Calculated properties

crystal & system & method & remark & result \\
\hline
Hf(NEt2)4 adsorbed on α-cristobalite SiO2(101) with 4.9 single silanols per nm² & coverage 0.61 per nm², reacted: HfC16H41N4 (with H from the surface, on O) & ωB97M-V//r²SCAN+rVV10 & the same calculation in r2SCAN+rVV10 missed its lab check; other products may be lower & reactive chemisorption energy, gas-phase reference (negative = exothermic) -2.15 eV \\
gas-phase reaction BCl2(OiPr) → BCl2 + OiPr & - & a collision-limit estimate on r²SCAN-D4//PBE0-D3(BJ) & not checked against measurements & log10 of the upper limit to the high-pressure-limit rate constant (s⁻¹) at 200 °C -39.9; log10 of the upper limit to the high-pressure-limit rate constant (s⁻¹) at 300 °C -29.6; log10 of the upper limit to the high-pressure-limit rate constant (s⁻¹) at 400 °C -22.3 \\
clean TiN(100) & ordered monolayer of the phosphonic acid C10H6F17O3P (R-PO(OH)2 → RPO3H* + ½ H2, R = 1H,1H,2H,2H-perfluorodecyl), packing density 3.74 molecules/nm², 2 per supercell & optB88-vdW on rev-vdW-DF2 geometries & this kind of calculation missed its lab check; such changes were mostly too negative; noisy by about 0.05 eV & Φ$_{coated}$ − Φ$_{uncoated}$ 1.70 eV \\
gaseous Ir(C4H6)⁻ & singlet, anion of: (butadiene)iridium & B2GP-PLYP-D3(BJ)//ωB97X-D3(BJ) & - & ΔE$_{elec}$(triplet − singlet) 0.40 eV \\
H$_3$PO$_4$-mediated Si–O bond hydrolysis in Si(OSiH$_3$)$_2$F–OSiH$_3$ (SiO$_2$ cluster model) in water & 1 M etchant, 3 more waters treated explicitly, associative channel & ωB97M-V/C-PCM//B3LYP-D4 & this method missed its lab check; the change with temperature is unreliable & log₁₀(k$_{TST}$/s⁻¹) per bond (80 °C, [etchant] = 1 M) -0.5; log₁₀(k$_{TST}$/s⁻¹) per bond (160 °C, [etchant] = 1 M) -0.1 \\
rock-salt MgO & potassium at the magnesium position ($\mathrm{K_{Mg}}$), charge state -1 & PBEsol & - & isotropic on-site force constant of K 14.4 eV/Å² \\
amorphous Si$_3$N$_4$ with 4.3 NH$_2$ and 4.3 NH per nm², with adsorbed N$_2$ & not dissociated, surface concentration 0.86E14 cm-2 & RPBE-D3//r²SCAN+rVV10 & not checked against measurements; one small patch, and a learned potential made the glass; the surface is metastable, as it has a lower form & adsorption energy, defined as E(adsorbate/surface) − E(surface) − E(free adsorbate) -0.19 eV \\
isolated system of one neutral zinc atom and one neutral palladium atom & lowest state found, referenced to the free atoms & scalar-relativistic Hartree-Fock & not checked against measurements & potential energy of interaction with the atoms 0.7 Å apart 616.3 eV; potential energy of interaction with the atoms 0.8 Å apart 371.1 eV; potential energy of interaction with the atoms 0.9 Å apart 232.8 eV; potential energy of interaction with the atoms 1 Å apart 148.3 eV; potential energy of interaction with the atoms 1.1 Å apart 95.76 eV; potential energy of interaction with the atoms 1.2 Å apart 61.80 eV \\